Crystal & System & Functional & Remark & Result \\
\hline
Au_3/θ-TaN(0001)-Ta (clean surface, Ta-terminated) & lowest-energy 2D structure, lying flat & GGA-PBEsol & - & shortest Au-Au distance within the cluster 2.91 Å; shortest distance to a surface Ta atom 2.67 Å; net Bader charge on the cluster -1.89 e; net Hirshfeld spin moment on the cluster 0.0 μB; adhesion energy against the free cluster frozen in this shape (positive if bound) 10.61 eV \\
Au_6 on bare wz-ZnO(10$\bar{1}$0) & most stable structure that is 3D or stands on the surface & r2SCAN+rVV10 & - & shortest Au-Au distance within the cluster 2.60 Å; shortest distance to a surface O atom 2.25 Å; net Bader charge on the cluster -0.06 e; net Hirshfeld spin moment on the cluster 0.0 μB; adhesion energy against the free cluster frozen in this shape (positive if bound) 4.53 eV \\
GaAs(110)-supported Au_6 cluster (bare support) & most stable structure that is 3D or stands on the surface & r2SCAN+rVV10 & - & shortest Au-Au distance within the cluster 2.61 Å; shortest distance to a surface As atom 2.40 Å; net Bader charge on the cluster -0.77 e; net Hirshfeld spin moment on the cluster 0.0 μB; adhesion energy against the free cluster frozen in this shape (positive if bound) 6.25 eV \\
cluster of 5 Au atoms on W(110) & lowest-energy 2D structure, lying flat & r2SCAN+rVV10 & - & shortest Au-Au distance within the cluster 2.86 Å; shortest distance to a surface W atom 2.66 Å; net Bader charge on the cluster -2.48 e; net Hirshfeld spin moment on the cluster 0.0 μB; adhesion energy against the free cluster frozen in this shape (positive if bound) 14.31 eV \\
cluster of 4 Au atoms on Cu(100) & most stable structure that is 3D or stands on the surface & r2SCAN+rVV10 & - & shortest Au-Au distance within the cluster 2.69 Å; shortest distance to a surface Cu atom 2.48 Å; net Bader charge on the cluster -0.98 e; net Hirshfeld spin moment on the cluster 0.0 μB; adhesion energy against the free cluster frozen in this shape (positive if bound) 8.70 eV \\
a 5-atom Au cluster on graphene & lowest flat-lying form & r2SCAN+rVV10 & - & shortest Au-Au distance within the cluster 2.59 Å; shortest distance to a surface C atom 3.40 Å; net Bader charge on the cluster 0.00 e; net Hirshfeld spin moment on the cluster 0.8 μB; adhesion energy against the free cluster frozen in this shape (positive if bound) 1.02 eV \\
a 4-atom Au cluster on Si(111), with one CH3 on each top Si atom & lowest flat-lying form & r2SCAN+rVV10 & the flat form may be barely stable, or a saddle & shortest Au-Au distance within the cluster 2.50 Å; shortest distance to a surface H atom 2.73 Å; net Bader charge on the cluster -0.15 e; net Hirshfeld spin moment on the cluster 0.2 μB; adhesion energy against the free cluster frozen in this shape (positive if bound) 0.77 eV \\
6-atom Au cluster on TiN(111) terminated by a complete O layer at the positions of the next N layer & lowest-energy 2D structure, lying flat & r2SCAN+rVV10 & an idealized termination & shortest Au-Au distance within the cluster 2.60 Å; shortest distance to a surface O atom 3.06 Å; net Bader charge on the cluster 0.16 e; net Hirshfeld spin moment on the cluster 0.0 μB; adhesion energy against the free cluster frozen in this shape (positive if bound) 1.33 eV \\
gold cluster (n = 4) on a monolayer WSe$_{2}$ support & most stable structure that is 3D or stands on the surface & r2SCAN+rVV10 & - & shortest Au-Au distance within the cluster 2.52 Å; shortest distance to a surface Se atom 2.39 Å; net Bader charge on the cluster -0.26 e; net Hirshfeld spin moment on the cluster 0.0 μB; adhesion energy against the free cluster frozen in this shape (positive if bound) 2.50 eV \\
a 6-atom Au cluster on monolayer WS2 & lowest heaped or upright form & r2SCAN+rVV10 & - & shortest Au-Au distance within the cluster 2.59 Å; shortest distance to a surface S atom 2.37 Å; net Bader charge on the cluster -0.08 e; net Hirshfeld spin moment on the cluster 0.0 μB; adhesion energy against the free cluster frozen in this shape (positive if bound) 2.13 eV \\